Computed values

Ru/o-ZrO2/Ru stack in short circuit ((111)-oriented Pca2_1 film, (0001)-oriented metal), 6 cation planes thick, hcp Ru strained to fit the film, abrupt single-domain model, polarization counted from cubic fluorite, with 1/2 O removed and 1/2 N added for each outermost cation at its top interface, polarized toward the top interface, planes counted from the interface that the polarization points away from by r²SCAN+rVV10 (remark: not checked against measurements) => density of states at the Fermi level in cation plane 1 0.083 per eV per cation, density of states at the Fermi level in cation plane 2 0.0046 per eV per cation, density of states at the Fermi level in cation plane 3 0.00027 per eV per cation, density of states at the Fermi level in cation plane 4 0.00027 per eV per cation, density of states at the Fermi level in cation plane 5 0.0058 per eV per cation, density of states at the Fermi level in cation plane 6 0.094 per eV per cation
MFM capacitor at 0 V (ferroelectric: Pca21 Hf0.5Zr0.5O2 (111), both electrodes: Ir (111)), 6 cation planes thick, ordered alloy, fcc Ir strained to fit the film, abrupt single-domain model, polarization counted from cubic fluorite, with 1/2 F added for each outermost cation at its top interface, polarized toward the top interface, planes counted from the interface that the polarization points away from by r²SCAN+rVV10 (remark: not checked against measurements) => density of states at the Fermi level in cation plane 1 0.045 per eV per cation, density of states at the Fermi level in cation plane 2 0.0028 per eV per cation, density of states at the Fermi level in cation plane 3 0.00015 per eV per cation, density of states at the Fermi level in cation plane 4 0.00011 per eV per cation, density of states at the Fermi level in cation plane 5 0.0024 per eV per cation, density of states at the Fermi level in cation plane 6 0.039 per eV per cation